Simulation summary

Q: What does GGA-PBEsol give for CsRbK2Br4 [No. 10]?
A: The lowest optical phonon frequency at Γ (imaginary shown as negative) is 32.21 1/cm, the average high-frequency dielectric constant is 2.633 and the long-wavelength index of refraction (isotropic average) is 1.623.

Task: estimate the GGA-PBEsol result for LuScV2O8 [I-4].
Answer: lowest optical phonon frequency at Γ (imaginary shown as negative) 138.0 1/cm